Simulation summary

Q: What does HSE06 + SOC give for holes in the valence band of Na2S4O6·2H2O in C2?
A: The Seebeck coefficient at 900 K (doping 1e+18 per cm³) is 768 μV/K, the Seebeck coefficient at 900 K (doping 1e+19 per cm³) is 570 μV/K, the Seebeck coefficient at 900 K (doping 1e+20 per cm³) is 371 μV/K and the Seebeck coefficient at 900 K (doping 1e+21 per cm³) is 171 μV/K.

Task: estimate the r²SCAN + SOC result for electrons in Y2Ge2O7 in P43212.
Answer: Seebeck coefficient at 900 K (doping 1e+18 per cm³) -544 μV/K, Seebeck coefficient at 900 K (doping 1e+19 per cm³) -348 μV/K and Seebeck coefficient at 900 K (doping 1e+20 per cm³) -166 μV/K

Q: What does r²SCAN + SOC give for holes in the valence band of tetragonal Cu3AsS4 (remark: The undoped crystal's own electrons and holes change the coefficient by 10 μV/K or more up to 10²⁰ per cm³ at 300 K, up to 10²⁰ at 600 K and up to 10²¹ at 900 K, and the second set's often at heavier doping and lower temperature too. Those values hang on the overlap, and on giving electrons and holes the same relaxation time. r2SCAN can close a real gap. HSE06 gives these bands a gap of 0.72 eV)?
A: The Seebeck coefficient at 900 K (doping 1e+18 per cm³) is 48 μV/K, the Seebeck coefficient at 900 K (doping 1e+19 per cm³) is 52 μV/K, the Seebeck coefficient at 900 K (doping 1e+20 per cm³) is 92 μV/K and the Seebeck coefficient at 900 K (doping 1e+21 per cm³) is 149 μV/K.

Q: What does r²SCAN + SOC give for electrons as charge carriers in zinc orthovanadate in Cmce?
A: The Seebeck coefficient at 900 K (doping 1e+18 per cm³) is -843 μV/K, the Seebeck coefficient at 900 K (doping 1e+19 per cm³) is -645 μV/K, the Seebeck coefficient at 900 K (doping 1e+20 per cm³) is -446 μV/K and the Seebeck coefficient at 900 K (doping 1e+21 per cm³) is -249 μV/K.

Q: What does r²SCAN + SOC give for electrons in SnGeSi2 in I-42d (remark: The undoped crystal's own electrons and holes change the coefficient by 10 μV/K or more up to 10¹⁹ per cm³ at 900 K, and the second set's often at heavier doping and lower temperature too. Those values hang on the gap, and on giving electrons and holes the same relaxation time. r2SCAN usually makes a gap too narrow. HSE06 gives these bands a gap of 0.97 eV)?
A: The Seebeck coefficient at 900 K (doping 1e+18 per cm³) is -278 μV/K, the Seebeck coefficient at 900 K (doping 1e+19 per cm³) is -460 μV/K, the Seebeck coefficient at 900 K (doping 1e+20 per cm³) is -286 μV/K and the Seebeck coefficient at 900 K (doping 1e+21 per cm³) is -135 μV/K.

Q: What does HSE06 + SOC give for electrons as charge carriers in GeNb2O6 in C2/c?
A: The Seebeck coefficient at 900 K (doping 1e+18 per cm³) is -787 μV/K, the Seebeck coefficient at 900 K (doping 1e+19 per cm³) is -588 μV/K, the Seebeck coefficient at 900 K (doping 1e+20 per cm³) is -391 μV/K and the Seebeck coefficient at 900 K (doping 1e+21 per cm³) is -196 μV/K.

Q: What does r²SCAN + SOC give for electrons in ZnAlAsSe in R3m?
A: The Seebeck coefficient at 900 K (doping 1e+18 per cm³) is -415 μV/K, the Seebeck coefficient at 900 K (doping 1e+19 per cm³) is -232 μV/K and the Seebeck coefficient at 900 K (doping 1e+20 per cm³) is -138 μV/K.

Q: What does r²SCAN + SOC give for holes in the valence band of InPSeS3 in P1?
A: The Seebeck coefficient at 900 K (doping 1e+18 per cm³) is 712 μV/K, the Seebeck coefficient at 900 K (doping 1e+19 per cm³) is 515 μV/K, the Seebeck coefficient at 900 K (doping 1e+20 per cm³) is 324 μV/K and the Seebeck coefficient at 900 K (doping 1e+21 per cm³) is 166 μV/K.

Task: estimate the HSE06 + SOC result for electrons as charge carriers in YScGe2O7 in C2.
Answer: Seebeck coefficient at 900 K (doping 1e+18 per cm³) -541 μV/K, Seebeck coefficient at 900 K (doping 1e+19 per cm³) -344 μV/K and Seebeck coefficient at 900 K (doping 1e+20 per cm³) -162 μV/K

Q: What does HSE06 + SOC give for holes in the valence band of NZP-type BaZr4(PO4)6 (remark: The holes are so heavy that they may hop rather than move in bands, which the calculation assumes)?
A: The Seebeck coefficient at 900 K (doping 1e+18 per cm³) is 860 μV/K, the Seebeck coefficient at 900 K (doping 1e+19 per cm³) is 662 μV/K, the Seebeck coefficient at 900 K (doping 1e+20 per cm³) is 463 μV/K and the Seebeck coefficient at 900 K (doping 1e+21 per cm³) is 265 μV/K.

Task: estimate the r²SCAN + SOC result for holes in the valence band of tantalum dioxyfluoride in Imma.
Answer: Seebeck coefficient at 900 K (doping 1e+18 per cm³) 804 μV/K, Seebeck coefficient at 900 K (doping 1e+19 per cm³) 606 μV/K, Seebeck coefficient at 900 K (doping 1e+20 per cm³) 407 μV/K and Seebeck coefficient at 900 K (doping 1e+21 per cm³) 212 μV/K

Q: What does HSE06 + SOC give for electrons as charge carriers in silicon monoselenide in Cmc21?
A: The Seebeck coefficient at 900 K (doping 1e+18 per cm³) is -572 μV/K, the Seebeck coefficient at 900 K (doping 1e+19 per cm³) is -401 μV/K, the Seebeck coefficient at 900 K (doping 1e+20 per cm³) is -212 μV/K and the Seebeck coefficient at 900 K (doping 1e+21 per cm³) is -78 μV/K.

Task: estimate the HSE06 + SOC result for holes in BaAl2Ti2O8 in P-3.
Answer: Seebeck coefficient at 900 K (doping 1e+18 per cm³) 877 μV/K, Seebeck coefficient at 900 K (doping 1e+19 per cm³) 679 μV/K, Seebeck coefficient at 900 K (doping 1e+20 per cm³) 480 μV/K and Seebeck coefficient at 900 K (doping 1e+21 per cm³) 282 μV/K

Task: estimate the HSE06 + SOC result for holes in PbZrF6 in Cmme.
Answer: Seebeck coefficient at 900 K (doping 1e+18 per cm³) 746 μV/K, Seebeck coefficient at 900 K (doping 1e+19 per cm³) 548 μV/K, Seebeck coefficient at 900 K (doping 1e+20 per cm³) 351 μV/K and Seebeck coefficient at 900 K (doping 1e+21 per cm³) 163 μV/K

Task: estimate the r²SCAN + SOC result for holes in Ag2SiSe3 in Cc.
Answer: Seebeck coefficient at 900 K (doping 1e+18 per cm³) 760 μV/K, Seebeck coefficient at 900 K (doping 1e+19 per cm³) 563 μV/K, Seebeck coefficient at 900 K (doping 1e+20 per cm³) 365 μV/K and Seebeck coefficient at 900 K (doping 1e+21 per cm³) 165 μV/K

Task: estimate the r²SCAN + SOC result for holes in the valence band of ordered Ba0.2Sr0.8O in C2/m.
Answer: Seebeck coefficient at 900 K (doping 1e+18 per cm³) 875 μV/K, Seebeck coefficient at 900 K (doping 1e+19 per cm³) 676 μV/K, Seebeck coefficient at 900 K (doping 1e+20 per cm³) 478 μV/K and Seebeck coefficient at 900 K (doping 1e+21 per cm³) 283 μV/K